First-principles data

MgSrSi (space group No. 62) / r2SCAN meta-GGA / rms displacement of Si along the a axis at 298 K: 0.092 Å / root-mean-square displacement of silicon atoms along b at 298 K: 0.085 Å / 298 K rms displacement ⟨u_c²⟩^(1/2) of silicon atoms: 0.100 Å
ZrYSr2O6 (space group No. 14) / r2SCAN meta-GGA / rms displacement of Sr along the a axis at 298 K: 0.094 Å / root-mean-square displacement of strontium atoms along b at 298 K: 0.091 Å / 298 K rms displacement ⟨u_c²⟩^(1/2) of strontium atoms: 0.101 Å / rms displacement of Y along the a axis at 298 K: 0.076 Å / root-mean-square displacement of yttrium atoms along b at 298 K: 0.073 Å / 298 K rms displacement ⟨u_c²⟩^(1/2) of yttrium atoms: 0.078 Å
PaCsF6 (space group No. 148) / r2SCAN meta-GGA / 298 K rms displacement ⟨u_c²⟩^(1/2) of cesium atoms: 0.205 Å / 298 K rms displacement ⟨u_⊥c²⟩^(1/2) of cesium atoms: 0.172 Å / 298 K rms displacement ⟨u_c²⟩^(1/2) of protactinium atoms: 0.188 Å / 298 K rms displacement ⟨u_⊥c²⟩^(1/2) of protactinium atoms: 0.159 Å / 298 K rms displacement ⟨u_c²⟩^(1/2) of fluorine atoms: 0.242 Å / 298 K rms displacement ⟨u_⊥c²⟩^(1/2) of fluorine atoms: 0.198 Å
dirubidium selenate (space group No. 62) / r2SCAN meta-GGA / rms displacement of Rb along the a axis at 298 K: 0.136 Å / root-mean-square displacement of rubidium atoms along b at 298 K: 0.154 Å / 298 K rms displacement ⟨u_c²⟩^(1/2) of rubidium atoms: 0.148 Å / rms displacement of Se along the a axis at 298 K: 0.111 Å / root-mean-square displacement of selenium atoms along b at 298 K: 0.121 Å / 298 K rms displacement ⟨u_c²⟩^(1/2) of selenium atoms: 0.113 Å
Fe6GeSi (space group No. 123) / r2SCAN meta-GGA / 298 K rms displacement ⟨u_c²⟩^(1/2) of iron atoms: 0.090 Å / 298 K rms displacement ⟨u_⊥c²⟩^(1/2) of iron atoms: 0.082 Å / 298 K rms displacement ⟨u_c²⟩^(1/2) of germanium atoms: 0.071 Å / 298 K rms displacement ⟨u_⊥c²⟩^(1/2) of germanium atoms: 0.087 Å / 298 K rms displacement ⟨u_c²⟩^(1/2) of silicon atoms: 0.077 Å / 298 K rms displacement ⟨u_⊥c²⟩^(1/2) of silicon atoms: 0.108 Å
YBa2S3 (space group No. 12) / r2SCAN+rVV10 / rms displacement of S along the a axis at 298 K: 0.094 Å / root-mean-square displacement of sulfur atoms along b at 298 K: 0.094 Å / 298 K rms displacement ⟨u_c²⟩^(1/2) of sulfur atoms: 0.092 Å
ScFeC2 (space group P4/nmm) / r2SCAN meta-GGA / 298 K rms displacement ⟨u_c²⟩^(1/2) of scandium atoms: 0.063 Å / 298 K rms displacement ⟨u_⊥c²⟩^(1/2) of scandium atoms: 0.064 Å / 298 K rms displacement ⟨u_c²⟩^(1/2) of iron atoms: 0.058 Å / 298 K rms displacement ⟨u_⊥c²⟩^(1/2) of iron atoms: 0.070 Å / 298 K rms displacement ⟨u_c²⟩^(1/2) of carbon atoms: 0.064 Å / 298 K rms displacement ⟨u_⊥c²⟩^(1/2) of carbon atoms: 0.076 Å
AmNa5O6 (space group No. 12) / r2SCAN meta-GGA / rms displacement of O along the a axis at 298 K: 0.090 Å / root-mean-square displacement of oxygen atoms along b at 298 K: 0.088 Å / 298 K rms displacement ⟨u_c²⟩^(1/2) of oxygen atoms: 0.092 Å
Ir2ZrBa3O9 (space group No. 194) / r2SCAN meta-GGA / 298 K rms displacement ⟨u_c²⟩^(1/2) of barium atoms: 0.085 Å / 298 K rms displacement ⟨u_⊥c²⟩^(1/2) of barium atoms: 0.079 Å / 298 K rms displacement ⟨u_c²⟩^(1/2) of zirconium atoms: 0.054 Å / 298 K rms displacement ⟨u_⊥c²⟩^(1/2) of zirconium atoms: 0.056 Å / 298 K rms displacement ⟨u_c²⟩^(1/2) of iridium atoms: 0.048 Å / 298 K rms displacement ⟨u_⊥c²⟩^(1/2) of iridium atoms: 0.052 Å
ZnMg5O6 (space group No. 12) / r2SCAN meta-GGA / rms displacement of O along the a axis at 298 K: 0.064 Å / root-mean-square displacement of oxygen atoms along b at 298 K: 0.064 Å / 298 K rms displacement ⟨u_c²⟩^(1/2) of oxygen atoms: 0.064 Å
YMn2Si2 (space group I4/mmm) / r2SCAN meta-GGA / 298 K rms displacement ⟨u_c²⟩^(1/2) of yttrium atoms: 0.071 Å / 298 K rms displacement ⟨u_⊥c²⟩^(1/2) of yttrium atoms: 0.064 Å / 298 K rms displacement ⟨u_c²⟩^(1/2) of manganese atoms: 0.064 Å / 298 K rms displacement ⟨u_⊥c²⟩^(1/2) of manganese atoms: 0.063 Å / 298 K rms displacement ⟨u_c²⟩^(1/2) of silicon atoms: 0.068 Å / 298 K rms displacement ⟨u_⊥c²⟩^(1/2) of silicon atoms: 0.069 Å
Bi2PdO4 (space group P4/ncc) / r2SCAN meta-GGA / 298 K rms displacement ⟨u_c²⟩^(1/2) of bismuth atoms: 0.091 Å / 298 K rms displacement ⟨u_⊥c²⟩^(1/2) of bismuth atoms: 0.095 Å / 298 K rms displacement ⟨u_c²⟩^(1/2) of palladium atoms: 0.075 Å / 298 K rms displacement ⟨u_⊥c²⟩^(1/2) of palladium atoms: 0.082 Å / 298 K rms displacement ⟨u_c²⟩^(1/2) of oxygen atoms: 0.103 Å / 298 K rms displacement ⟨u_⊥c²⟩^(1/2) of oxygen atoms: 0.101 Å
ZnTbCsSe3 (space group No. 63) / r2SCAN+rVV10 / rms displacement of Zn along the a axis at 298 K: 0.114 Å / root-mean-square displacement of zinc atoms along b at 298 K: 0.131 Å / 298 K rms displacement ⟨u_c²⟩^(1/2) of zinc atoms: 0.101 Å / rms displacement of Se along the a axis at 298 K: 0.099 Å / root-mean-square displacement of selenium atoms along b at 298 K: 0.110 Å / 298 K rms displacement ⟨u_c²⟩^(1/2) of selenium atoms: 0.101 Å
Fe2CuAgO4 (space group No. 187) / r2SCAN+U / 298 K rms displacement ⟨u_c²⟩^(1/2) of silver atoms: 0.068 Å / 298 K rms displacement ⟨u_⊥c²⟩^(1/2) of silver atoms: 0.105 Å / 298 K rms displacement ⟨u_c²⟩^(1/2) of copper atoms: 0.064 Å / 298 K rms displacement ⟨u_⊥c²⟩^(1/2) of copper atoms: 0.129 Å / 298 K rms displacement ⟨u_c²⟩^(1/2) of iron atoms: 0.083 Å / 298 K rms displacement ⟨u_⊥c²⟩^(1/2) of iron atoms: 0.067 Å
CaMoO4 (space group I41/amd) / r2SCAN meta-GGA / 298 K rms displacement ⟨u_c²⟩^(1/2) of calcium atoms: 0.089 Å / 298 K rms displacement ⟨u_⊥c²⟩^(1/2) of calcium atoms: 0.095 Å / 298 K rms displacement ⟨u_c²⟩^(1/2) of molybdenum atoms: 0.076 Å / 298 K rms displacement ⟨u_⊥c²⟩^(1/2) of molybdenum atoms: 0.087 Å / 298 K rms displacement ⟨u_c²⟩^(1/2) of oxygen atoms: 0.118 Å / 298 K rms displacement ⟨u_⊥c²⟩^(1/2) of oxygen atoms: 0.126 Å
BaSiB2O6 (space group No. 148) / r2SCAN meta-GGA / 298 K rms displacement ⟨u_c²⟩^(1/2) of oxygen atoms: 0.100 Å / 298 K rms displacement ⟨u_⊥c²⟩^(1/2) of oxygen atoms: 0.073 Å
natisite-type lithium vanadyl silicate / r2SCAN+U / 298 K rms displacement ⟨u_c²⟩^(1/2) of oxygen atoms: 0.085 Å / 298 K rms displacement ⟨u_⊥c²⟩^(1/2) of oxygen atoms: 0.096 Å
TiLiK2As2 (space group No. 72) / r2SCAN+rVV10 / rms displacement of Ti along the a axis at 298 K: 0.090 Å / root-mean-square displacement of titanium atoms along b at 298 K: 0.102 Å / 298 K rms displacement ⟨u_c²⟩^(1/2) of titanium atoms: 0.089 Å / rms displacement of As along the a axis at 298 K: 0.102 Å / root-mean-square displacement of arsenic atoms along b at 298 K: 0.114 Å / 298 K rms displacement ⟨u_c²⟩^(1/2) of arsenic atoms: 0.099 Å
Ba3CrHf2O9 (space group C2/m) / r2SCAN+U / rms displacement of Ba along the a axis at 298 K: 0.072 Å / root-mean-square displacement of barium atoms along b at 298 K: 0.072 Å / 298 K rms displacement ⟨u_c²⟩^(1/2) of barium atoms: 0.073 Å / rms displacement of Cr along the a axis at 298 K: 0.055 Å / root-mean-square displacement of chromium atoms along b at 298 K: 0.057 Å / 298 K rms displacement ⟨u_c²⟩^(1/2) of chromium atoms: 0.057 Å
FeZnBi2O6 (space group No. 146) / r2SCAN+U / 298 K rms displacement ⟨u_c²⟩^(1/2) of oxygen atoms: 0.097 Å / 298 K rms displacement ⟨u_⊥c²⟩^(1/2) of oxygen atoms: 0.091 Å
SnCaSr (space group No. 62) / r2SCAN meta-GGA / rms displacement of Sr along the a axis at 298 K: 0.118 Å / root-mean-square displacement of strontium atoms along b at 298 K: 0.127 Å / 298 K rms displacement ⟨u_c²⟩^(1/2) of strontium atoms: 0.122 Å / rms displacement of Ca along the a axis at 298 K: 0.122 Å / root-mean-square displacement of calcium atoms along b at 298 K: 0.107 Å / 298 K rms displacement ⟨u_c²⟩^(1/2) of calcium atoms: 0.110 Å
GaMnCa2O5 (space group No. 62) / r2SCAN+U / rms displacement of Ca along the a axis at 298 K: 0.094 Å / root-mean-square displacement of calcium atoms along b at 298 K: 0.079 Å / 298 K rms displacement ⟨u_c²⟩^(1/2) of calcium atoms: 0.085 Å / rms displacement of Mn along the a axis at 298 K: 0.057 Å / root-mean-square displacement of manganese atoms along b at 298 K: 0.082 Å / 298 K rms displacement ⟨u_c²⟩^(1/2) of manganese atoms: 0.059 Å
apatite-type Sr5As3O12F / r2SCAN meta-GGA / 298 K rms displacement ⟨u_c²⟩^(1/2) of fluorine atoms: 0.206 Å / 298 K rms displacement ⟨u_⊥c²⟩^(1/2) of fluorine atoms: 0.106 Å
infinite-layer FeSrO2 / r2SCAN+U / 298 K rms displacement ⟨u_c²⟩^(1/2) of strontium atoms: 0.075 Å / 298 K rms displacement ⟨u_⊥c²⟩^(1/2) of strontium atoms: 0.077 Å / 298 K rms displacement ⟨u_c²⟩^(1/2) of iron atoms: 0.083 Å / 298 K rms displacement ⟨u_⊥c²⟩^(1/2) of iron atoms: 0.064 Å / 298 K rms displacement ⟨u_c²⟩^(1/2) of oxygen atoms: 0.111 Å / 298 K rms displacement ⟨u_⊥c²⟩^(1/2) of oxygen atoms: 0.075 Å